The (10-10) facet of rhombohedral Sr-Au-Cu compound SrAu2Cu (space group R-3m, no. 166) (10.2 Å thick film) was studied in HISS, where its theoretical VBM–CBM gap equals 0.00 eV. Within r2SCAN+D3(BJ)-ATM, the (110) surface of Ba4PtAg2 (space group C2/m) (13.5 Å film) is found to have a mean density of states in a window of roughly ±0.2 eV centred on EF of 0.621 states/eV per atom. Neutral antisite phosphorus on the indium sublattice (next to 2 P and 2 Sb) in orthorhombic AlIn5P4Sb2 (space group Pmm2, no. 25) (24-atom host supercell) was studied in r2SCAN+D3(BJ), where its net spin magnetisation per cell equals 0.000 Bohr magnetons and its maximum atom-resolved spin moment equals 0.000 Bohr magnetons. Within HSE06 hybrid DFT, the (10-10) facet of rhombohedral gallium bismuth telluride (GaBiTe2) (space group R-3m, no. 166) (7.6 Å thick film) is found to have an ionisation energy of 4.84 eV. The (110) facet of tetragonal Ag-Cu compound Ag9Cu (space group P4/m, no. 83) (18.0 Å thick film) was studied in DFT-LDA, where its theoretical VBM–CBM gap equals 0.00 eV. A neutral In-on-Y antisite in LaY2ScIn4 (space group R-3m) (32-atom cell, from the pure elements) was studied in PET-OMAD-S (machine-learned potential), where its formation energy equals 0.60 eV. The (11-20) facet of rhombohedral yttrium tin nitride (Y2SnN) (space group R-3m, no. 166) (7.0 Å thick film) was studied in DFT (PBEsol), where its surface formation energy equals 1.35 J m-2. A (100) surface slab of strontium cobalt platinum oxide (Sr2CoPtO6) (about 8 Å thick, with selenium in place of the outermost oxygen) was studied in DFT (PBEsol), where its magnetization M equals 0.36 μB/atom. Within SG4, tetragonal Hf-Ni-Al compound Hf4NiAl (space group I422, no. 97) is found to have a mean density of states in a window of roughly ±0.4 eV centred on EF of 1.114 states/eV per atom. A neutral oxygen vacancy (site 1 of 10) in triclinic tantalum niobium vanadium oxide (TaNbV2O10) (space group P1, no. 1) (28-atom host supercell) was studied in r2SCAN+D3(BJ), where its net spin magnetisation per cell equals 2 Bohr magnetons and its maximum atom-resolved spin moment equals 0.777 Bohr magnetons. tetragonal Pd-Zn-Bi compound Pd9ZnBi2 (space group P4/mmm, no. 123) was studied in r2SCAN+D3(BJ)+SOC (remark: doubtful: it includes the strain energy of another functional's geometry), where its ΔEf equals -0.27 eV/atom. Tellurium incorporated on the phosphorus sublattice in orthorhombic HfP2S6 (space group Fdd2, no. 43) (1/8 substitution) was studied in DFT (PBEsol), where its substitutional energy equals 2.49 eV. Within SOGGA11, silicon incorporated on the gallium sublattice (site 3 of 5) in orthorhombic Ga5InAs4Sb2 (space group Pmm2, no. 25) (1/10 substitution) is found to have a substitutional energy of 1.09 eV. Within r2SCAN meta-GGA, the (100) surface of Ga4AlSb5 (space group I-4m2) (6.5 Å film) is found to have a surface formation energy of 0.61 J m-2. monoclinic Sr-Pd-Cu compound Sr3PdCu (space group P21/m, no. 11) was studied in SevenNet-0 (machine-learned potential), where its bulk modulus equals 22 GPa. Within DFT (PBEsol), zirconium incorporated on the hafnium sublattice (13-fold site) in tetragonal Hf-Pd compound Hf4Pd (space group I4/mmm, no. 139) (1/20 substitution) is found to have a substitutional energy of 0.04 eV.